We ran DFT-r2SCAN on rhombohedral In2Ni3Se2 (space group R-3m) (at 8 GPa) and found that its lowest zone-center optical phonon frequency (negative if imaginary) is 88.70 1/cm. We ran DFT-HSE06 on trigonal Cd5MgS2Te4 (space group P3m1) (at 3 GPa) and found that its lowest zone-center optical phonon frequency (negative if imaginary) is 17.61 1/cm. We ran DFT-PBEsol on tetragonal Ag2Au4YLa5 (space group I4mm) and found that its lowest zone-center optical phonon frequency (negative if imaginary) is 12.39 1/cm. We ran DFT-HSE06 on Ti4IrAg (space group P4/mmm) (at 4 GPa) and found that its lowest zone-center optical phonon frequency (negative if imaginary) is 91.65 1/cm. We ran DFT-r2SCAN on rhombohedral Nb4Hf (space group R-3m) and found that its lowest zone-center optical phonon frequency (negative if imaginary) is 97.20 1/cm. When Ag2Rh5 (space group I4/mmm) is calculated with DFT-PBEsol, the lowest zone-center optical phonon frequency (negative if imaginary) is 70.13 1/cm. When rock-salt YN (space group Fm-3m) (+2.4% shear strain between [001] and [110]) is calculated with DFT-PBEsol, the lowest zone-center optical phonon frequency (negative if imaginary) is 183.0 1/cm. We ran DFT-PBEsol on orthorhombic Nb4TaN5 (space group Amm2) and found that its lowest zone-center optical phonon frequency (negative if imaginary) is 176.0 1/cm. We ran DFT-PBEsol on rhombohedral aluminium monoxycarbide (Al2CO) (space group R-3m) (+1.5% biaxial strain in the (10-10) plane) and found that its lowest zone-center optical phonon frequency (negative if imaginary) is 142.8 1/cm, its direction-averaged lattice contribution to the thermal conductivity at 300 K is 11.21 W m⁻¹ K⁻¹, its lattice contribution to the thermal conductivity normal to the c axis at 300 K is 11.95 W m⁻¹ K⁻¹, its phonon thermal conductivity along the c-axis at 300 K is 9.718 W m⁻¹ K⁻¹ and its isotopically pure lattice thermal conductivity κ_pure at 300 K, averaged over x, y and z is 11.21 W m⁻¹ K⁻¹. We ran DFT-r2SCAN on hexagonal magnesium carbodiimide (MgCN2) (space group P63/mmc) (+2.25% shear strain between [1-100] and [11-20]) and found that its lowest zone-center optical phonon frequency (negative if imaginary) is 34.72 1/cm, its direction-averaged lattice contribution to the thermal conductivity at 300 K is 21.75 W m⁻¹ K⁻¹, its lattice contribution to the thermal conductivity normal to the c axis at 300 K is 22.56 W m⁻¹ K⁻¹ and its isotopically pure lattice thermal conductivity κ_pure at 300 K, averaged over x, y and z is 22.42 W m⁻¹ K⁻¹. When tetragonal CoFeEuP2 (space group I-4m2) is calculated with DFT-r2SCAN, the lowest zone-center optical phonon frequency (negative if imaginary) is 106.0 1/cm. When tetragonal MoWNbTa (space group I4/mmm) (-0.5% biaxial strain in the (001) plane) is calculated with MACE-MPA-0 (machine-learned potential), the lowest zone-center optical phonon frequency (negative if imaginary) is 121.9 1/cm. We ran DFT-r2SCAN on BaFe2C2 (space group I4/mmm) (-1.5% biaxial strain in the (001) plane) and found that its lowest zone-center optical phonon frequency (negative if imaginary) is 90.54 1/cm. We ran DFT-r2SCAN on SrCa3Zn2 (space group P4mm) and found that its lowest zone-center optical phonon frequency (negative if imaginary) is 45.95 1/cm. We ran DFT-PBEsol on orthorhombic PtSrO3 (space group Cmcm) and found that its lowest zone-center optical phonon frequency (negative if imaginary) is 103.4 1/cm. We ran DFT-PBEsol on monoclinic ThCdNa2Te4 (space group P2/m) and found that its lowest zone-center optical phonon frequency (negative if imaginary) is 23.06 1/cm. We ran DFT-r2SCAN on tetragonal AlV5 (space group P4/mmm) and found that its lowest zone-center optical phonon frequency (negative if imaginary) is 112.8 1/cm. When orthorhombic MoGeSi (space group F222) is calculated with DFT-PBEsol, the lowest zone-center optical phonon frequency (negative if imaginary) is 113.8 1/cm. When tetragonal InRuSc2 (space group P4/mmm) (at 3 GPa) is calculated with DFT-r2SCAN, the lowest zone-center optical phonon frequency (negative if imaginary) is 116.8 1/cm. When monoclinic PdNi5B6 (space group Cm) is calculated with DFT-r2SCAN, the lowest zone-center optical phonon frequency (negative if imaginary) is 145.8 1/cm. When rhombohedral Ca2AsPS6 (space group R3) is calculated with MACE-MPA-0+D3(BJ) (machine-learned potential), the lowest zone-center optical phonon frequency (negative if imaginary) is 58.13 1/cm. When cubic InZnY2 (space group Fm-3m) (+1.5% biaxial strain in the (110) plane) is calculated with DFT-HSE06, the lowest zone-center optical phonon frequency (negative if imaginary) is 103.2 1/cm. When tetragonal CuKO (space group I4/mmm) (+3% biaxial strain in the (001) plane) is calculated with DFT-HSE06, the lowest zone-center optical phonon frequency (negative if imaginary) is 64.90 1/cm. We ran DFT (LDA) on cubic CdLi2F6 (space group Fm-3m) and found that its lowest zone-center optical phonon frequency (negative if imaginary) is -224.7 1/cm.